ωB97M-V/SMD//B3LYP-D4 run on first transition state in the aqueous cleavage of the Zr-O bond of ZrF3-OSi(OH)3 (a cluster model of a silicate of Zr) by HF with H3O⁺, 3 further explicit waters, etchant at 1 mol/L, its parts already together, a path on which the metal first binds the new group; at this point: Zr-F forms finished: Zr(central)–O(leaving) Wiberg index = 0.80, IAO partial charge of the central Zr = 1.87 e, leaving-oxygen IAO charge = -0.93 e, Wiberg bond index of the forming Zr–F bond = 0.10
HSE06 on r2SCAN geometries run on amorphous Ga-Zn-O with Ga:Zn = 5:1, Ga atom (bonded to 4 O at 1.80 to 1.87 Å) (the lower in coupling of 2 such), quenched, defect-free, sample ID 3 (remark: such values missed their lab check; a learned potential made the glass) finished: NQCC C_Q for Ga-71 = -12.7 MHz
r2SCAN run on Mg-doped antipolar o-HfO2 (Pbca), Mg on 3.12% of cation sites, 1.56% compensating and 1.56% uncompensated V_O as fractions of O sites, unstressed, disorder represented by a single Hf31MgO62 quasirandom cell (remark: not checked against measurements) finished: shortest pseudocubic lattice parameter = 5.002 angstrom, intermediate pseudo-cubic cell parameter = 5.066 angstrom, longest pseudocubic lattice parameter = 5.217 angstrom
HSE06 on r2SCAN geometries run on amorphous In-Ga-O with In:Ga = 2:1, O atom (neighbours Ga at 1.82 Å (which has 4 O), In at 2.09 Å (6 O), In at 2.16 Å (4 O); 3.12 Å from the defect) at an O vacancy (charge +1; the missing O was bonded to 2 In and 1 Ga; nearest metals In at 2.0 Å, Ga at 2.0 Å, In at 2.0 Å, In at 3.5 Å and In at 3.9 Å) (remark: not checked against measurements; a learned potential made the glass; the structure isn't a minimum in HSE06; it may ionize in a larger cell; this form is never the stable one in HSE06) finished: ¹⁷O isotropic hyperfine coupling constant = -74.9 MHz, smallest-magnitude principal value of the ¹⁷O hyperfine tensor = -66.1 MHz, ¹⁷O hyperfine coupling A_yy (intermediate-magnitude principal value) = -66.5 MHz, principal ¹⁷O hyperfine coupling constant of largest magnitude = -92.1 MHz
r2SCAN+rVV10 run on Ru(EtCp)2 adsorbed on hydroxylated wurtzite ZnO(0001), with 5.6 bridging OH per nm², associative (non-dissociative) adsorption at 0.92 nm⁻² (remark: the slab has an unscreened polarization field) finished: Bader charge on the adsorbate (net, positive for electron loss) = -0.03 e, adsorption-induced vacuum level shift = -0.01 eV
a mean-field microkinetic model on RPBE//rev-vdW-DF2 (worse than guessing on published processes) run on thermal ALD of RhAl on Al/Rh-terminated RhAl(110) from Rh(Me-amd)(CO)2, then Al(CH3CH(CH2)CH3)3, doses: 10 Pa for 2 s then 100 Pa for 10 s, with 5 s purges, Me-amd: N,N'-dimethylacetamidinate (remark: this model missed its lab check; growth from the precursor alone may be false; the precursor already loosens a ligand as it lands; the model has no sink for the precursor's carbon, so any that stays limits growth; unlimited, CVD-like growth from an endless supply of gas, off the film's composition) finished: net Al atom uptake per ALD cycle at 100 °C = 0.00 atoms/nm², net Rh atom uptake per ALD cycle at 100 °C = 2.4 atoms/nm²
RPBE on rescaled r2SCAN geometries run on Al2Sc in Fd-3m, No. 227, freestanding 1.09-nm-thick (111)-oriented thin film, slab of 9 atomic planes cleaved to leave Al 1.64 Å above the underlying Sc plane on each face, conduction along [10-1] at 300 K (remark: not checked against measurements) finished: conductance per unit width in the ballistic limit = 7.43 G₀/nm, ballistic electrical conductance divided by cross-section area = 0.522 ×10¹⁵ S/m², ballistic G/A as a fraction of the bulk value = 0.979, fraction of bulk conductivity at the same constant scattering time = 0.953
PBEsol run on AlN in P63mc, No. 186, ordered Y-for-Al substitution (1 per 4 Al sites), B4 parent lattice, cell formula Al3YN4, cell symmetry P3m1, total charge 0, layered ordering with complete (0001) planes of Y (remark: a plane has slipped, so the cell is no longer wurtzite) finished: mean lattice parameter ⟨a⟩ (host-cell basis) = 3.207 angstrom, average lattice constant ⟨c⟩ in terms of the host cell = 5.258 angstrom
r2SCAN+rVV10 run on bare Ir(111), band of the rock of CH3 bonded to Ir (2 modes per cell) at the reacting site before the step Me* → CH2* + H* (earlier: Me is adsorbed alone), 1.0 nm² cell (remark: such values missed their lab check in r2SCAN+rVV10) finished: intensity-weighted average harmonic wavenumber = 763 cm⁻¹, harmonic frequency with H replaced by D = 563 cm⁻¹
harmonic transition-state theory on rev-vdW-DF2 run on the reaction Al(CH3)2(Cp)* → Al(CH3)2* + (Cp)* on Al/Cu-terminated θ-CuAl2(101) (remark: this method missed its lab check on barriers) finished: log10 k_fwd (s⁻¹) at 200 °C = 9.3, log10 k_fwd (s⁻¹) at 300 °C = 10.0, log10 k_fwd (s⁻¹) at 400 °C = 10.5, base-10 logarithm of the per-site reverse rate constant in s⁻¹ at 300 °C and unit coverages = 8.2, log10 of the reaction probability per incident gas molecule at 300 °C = 0.0
r2SCAN run on Ru in P63/mmc, No. 194, substitutional Mn-Mn pair on Ru sites, AFM pair configuration, d = 4.69 Å vs 4.69 Å on the ideal lattice, 2 host neighbors in common, 96-site cell (remark: this method missed its lab check on indium's pairs in Cu and Ag; the functionals find different magnetic states; this functional magnetizes the host in some of these cells, perhaps spuriously) finished: binding energy (positive for attraction) = 0.037 eV
G0W0@ωB97X-D3(BJ)//ωB97X-D3(BJ) run on gaseous Al(SiH3)3, name: tris(silyl)aluminium finished: E_B of occupied level 1 (numbered from the HOMO, degenerate levels grouped) = 9.4 eV
HISS run on Cl occupying the oxygen site in a-InGaZnO4 (remark: a learned potential made the glass; not checked against measurements; some of the neutral vacancies are shallow in r2SCAN, and may ionise in a larger cell) finished: standard deviation over sites of the Fermi level, counted upwards from the conduction band minimum, at which the ion takes two electrons and parts into a neutral O vacancy and a distant ion (charge +1) = 0.43 eV
harmonic transition-state theory on rev-vdW-DF2 run on elementary step Al(C2H5)Cl2* + * → AlCl2* + C2H5* on Al-terminated NiAl(100) (remark: this method missed its lab check on barriers) finished: log10 k_fwd (s⁻¹) at 200 °C = 6.0, log10 k_fwd (s⁻¹) at 300 °C = 7.1, log10 k_fwd (s⁻¹) at 400 °C = 7.8, base-10 logarithm of the per-site reverse rate constant in s⁻¹ at 300 °C and unit coverages = 7.2, log10 of the reaction probability per incident gas molecule at 300 °C = 0.0
PBEsol run on TaN (WC-type), (10-12) twin boundary, O on N site, 1 solute atom per 0.69 nm² (remark: not checked against measurements) finished: solute segregation energy to the energetically preferred site from a substitutional site in bulk TaN (negative if bound) = -1.18 eV
PBEsol ΔSCF on r2SCAN+rVV10 geometries run on bare α-Al2O3(0001), N atom (bonded to C and Ta) of intact adsorbed Ta(NtBu)(NEt2)3, coverage 0.73 per nm² (remark: not checked against measurements; partly dissociated, with a bond stretched by over 18%) finished: core-level N 1s binding-energy shift (relative to N bonded to C and Ta in gaseous Ta(NtBu)(NEt2)3) = 0.67 eV
LAK on r2SCAN geometries run on a-InGaZnO (In:Ga:Zn = 2:3:1), O atom (neighbours Ga at 1.80 Å (which has 4 O), Ga at 1.85 Å (4 O), In at 2.28 Å (5 O); 3.38 Å from the defect) at an O vacancy (charge +2; the missing O was bonded to 1 In and 2 Ga; nearest metals Ga at 2.4 Å, In at 2.5 Å, Ga at 3.4 Å, In at 3.4 Å and Ga at 3.4 Å) (remark: such values missed their lab check; a learned potential made the glass; includes a lasting rearrangement of the glass) finished: ¹⁷O C_Q = 3.27 MHz, electric field gradient asymmetry parameter = 0.10
RPBE on r2SCAN+rVV10 geometries run on lone niobium atom on a free-standing one-layer 1T-ZrS2 membrane with two S vacancies, one in each face and as near each other as possible (remark: the same calculation in r2SCAN+rVV10 missed its lab check; includes a lasting relaxation of the sheet; the empty opening is metastable) finished: depth of the deepest binding site below the free-atom energy (positive if bound) = 5.11 eV, ΔE_TS for atom permeation, referenced to the gas-phase atom = -3.31 eV, energy change from an adatom on the pristine sheet to the most stable site = -0.19 eV, energy at the through-sheet saddle point with respect to an adatom on the defect-free sheet = 1.60 eV
r2SCAN+rVV10 run on hydroxylated monoclinic HfO2(-111), with 2.3 terminal OH, 2.3 bridging OH and 2.3 H2O per nm², O atom (bonded to H and C, and to Hf of the surface; donating an H bond to O) of intact adsorbed iPrOH, coverage 0.76 per nm² finished: d(O–H) = 0.99 angstrom, d(O–C) = 1.45 angstrom, O–Hf(surf) bond length = 2.31 angstrom, H-to-acceptor separation in the H bond donated to oxygen = 1.75 angstrom, vertical distance above the highest heavy atom of the adsorbate-free surface = 0.3 angstrom
r2SCAN on r2SCAN+rVV10 geometries run on uncovered (111) face of rhodium, Cl atom (bonded to W, and to Rh of the surface; one of 2 alike) of intact adsorbed WCl5, θ = 1.01 nm⁻² (remark: includes a rearrangement of the slab; may be in another magnetic state; at best metastable, as a reacted form is lower) finished: Bader atomic charge q(Cl) in the electronic ground state = -0.45 e, Bader charge on Cl in the core-hole state, including the charge of the hole = 0.00 e, adsorbate's uptake of Bader electrons in response to core ionisation (overstates the charge transfer) = 0.75
r2SCAN ΔSCF on r2SCAN+rVV10 geometries run on OH/H-terminated Si(100)-(2×1) (one of each per dimer, all OH on the same side of the dimer row), B atom (bonded to 3 C, and to O of the surface) of intact adsorbed BMe3, θ = 0.85 nm⁻² (remark: not checked against measurements; the surface is metastable, as it has a lower form) finished: core-level B 1s binding-energy shift (relative to B bonded to 3 C in gaseous BMe3) = -2.42 eV, initial-state part of the B 1s shift (relative to B bonded to 3 C in gaseous BMe3) = -0.54 eV, final-state (screening) part of the B 1s shift (relative to B bonded to 3 C in gaseous BMe3) = -1.88 eV
LDA on r2SCAN+rVV10 geometries run on wurtzite AlN(0001) film sandwiched between two Al(111) electrodes under short-circuit boundary conditions, 8 cation planes thick, fcc Al strained to fit the film, abrupt single-domain model, polarized from bottom to top, with one N vacancy in the outermost layer at the bottom interface, one per 58 Å², neutral cell (remark: not checked against measurements; an electrode reconstructed) finished: defect formation energy of the vacancy (chemical potential from N2 at 0 K, no correction applied) = 4.12 eV
HSE06 run on wurtzite GaN in P63mc, Ca on Ga's site next to Fe on Ga's site, charge -1, spin 5/2, about Cs symmetry, nucleus: Ga with 4 N at 1.89 to 1.97 Å, 3.29 Å from the atom with the most spin, mean of 2 alike (remark: the isotropic part lacks core polarization) finished: isotropic hyperfine parameter a(⁶⁹Ga) = 6.87 MHz, Ga-69 dipolar hyperfine constant A_dip (A∥ = A_iso + 2A_dip) = 0.83 MHz
r2SCAN run on manganese at the coincidence-lattice interface of iridium (111) with the aluminum-terminated (0001) face of α-phase Al2O3, lowest-energy interstitial site, 1 solute per 0.77 nm², 3:1 surface-cell coincidence, twist 30°, Al2O3 strain -1.1% and -1.1% (remark: not checked against measurements; an idealized interface, with no sites tried inside the Al2O3; the cell's two interfaces act on each other across the thin layer) finished: ΔE_seg (bulk Ir substitutional reference, negative = exothermic segregation) = 0.51 eV
HSE06 on r2SCAN geometries run on a-InGaZnO (In:Ga:Zn = 3:2:1), O atom (bonded to 1 In and 2 Ga; 2.93 Å from the defect) at an O vacancy holding one H (charge +1; as H on metal; the missing O was bonded to 1 In, 1 Ga and 1 Zn; nearest metals Ga at 1.7 Å, In at 2.0 Å, Zn at 3.2 Å, Ga at 3.2 Å and In at 3.7 Å) (remark: such values missed their lab check; a learned potential made the glass; includes a lasting rearrangement of the glass) finished: ¹⁷O C_Q = 5.79 MHz
r2SCAN-D4/SMD//B3LYP-D4 run on the aqueous cleavage of the Ge-Ge bond of Ge(OH)F2-GeH3 (a cluster model of germanium) by OH⁻, 3 further explicit waters, etchant at 1 mol/L, associative path (remark: this method missed its lab check; the change with temperature is unreliable; ωB97M-V's barriers for Ge and SiGe are far above those from measured etch rates) finished: per-bond log10 TST rate (rate in s⁻¹) for 1 M etchant at T = 80 °C = -5.2
r2SCAN+rVV10 run on amorphous SiO2 surface model (OH coverage = 4.1 nm⁻²), band of the O-H stretch of OH bonded to Si (2 modes per cell) at the reacting site before the step O-H* + SiMe3(OMe) → O-SiMe2(OMe)* + CH4, cell area 1.5 nm² (remark: one small patch, and a learned potential made the glass) finished: bond length averaged over the stretching bonds = 0.960 angstrom, Cartesian force constant of the bonded pair projected onto the bond axis = 50.7 eV/Å²
RPBE run on migration of platinum in the plane of the coincidence interface between Cu(111) and the N-terminated (111) face of TiN, 4:3 lattice match, 30° rotation, strains of -2.4% and -2.4% in TiN (remark: the same calculation in r2SCAN missed its lab check; an idealized interface) finished: activation energy for migration of the Pt–vacancy pair on Cu sites along [-101] = 1.20 eV, activation energy for migration of the Pt–vacancy pair on Cu sites along [1-21] = 1.20 eV
HISS run on monoclinic ZrO2, C_O, O site surrounded by 4 Zr atoms averaging 2.21 Å away, m_tot(q = 0) = 0 μB, m_tot(q = -1) = 1 μB, q = 0 not in its ground-state configuration (remark: one charge is never the lowest (negative U); a lower electronic state was found; such values missed their lab check) finished: energy released on relaxing charge state 0 from the equilibrium geometry of charge state -1 to its own = 1.66 eV
rev-vdW-DF2 run on CH3N(CH2)CH3 adsorbed on Al/Ru-terminated RuAl(110) finished: Bader charge on the adsorbate (net) = -0.24 e, adsorption-induced work function change at a coverage of one adsorbate per 1.01 nm² = -1.11 eV, highest harmonic vibrational frequency of the adsorbate = 3043 cm⁻¹
rev-vdW-DF2 run on Pt(CH2)(CH3)(CO)2 adsorbed on Pt(111) (remark: a bond is so stretched that an adsorbate may be little more than its pieces; a ligand is bound by another atom than usual) finished: shortest Pt(adsorbate)–Pt(surface) bond length = 2.75 angstrom, closest C(ads)–Pt(surf) contact = 1.96 angstrom, maximum Pt–C bond distance in the adsorbate = 2.06 angstrom, maximum C–O bond distance in the adsorbate = 1.22 angstrom
r2SCAN run on amorphous Ga-Zn-O with Ga:Zn = 2:1, Zn atom (bonded to 4 O; 2.42 Å from the defect) at interstitial H (charge +1; as a hydroxyl; nearest metals Zn at 2.4 Å, Ga at 2.5 Å, Ga at 2.8 Å, Ga at 2.8 Å and Ga at 2.9 Å) (remark: such values missed their lab check; a learned potential made the glass; includes a lasting rearrangement of the glass) finished: ⁶⁷Zn quadrupole coupling constant (C_Q) = -25.7 MHz, electric field gradient asymmetry parameter = 0.59